* TaSbO5 (space group No. 26): GGA-PBEsol shear modulus (Hill average) 67.49 GPa, Young's modulus (Hill average) 181.6 GPa, Poisson's ratio (Hill average) 0.345, longitudinal speed of sound in a polycrystal 6.592 km/s, transverse speed of sound in a polycrystal 3.203 km/s
* Cs2CuScBr6 (cesium copper scandium bromide) (space group No. 123): PET-OMAD-S (machine-learned potential) shear modulus (Hill average) 12.16 GPa, Young's modulus (Hill average) 30.44 GPa, elastic constant C11 58.17 GPa, elastic constant C12 17.50 GPa, elastic constant C13 12.43 GPa, elastic constant C33 17.39 GPa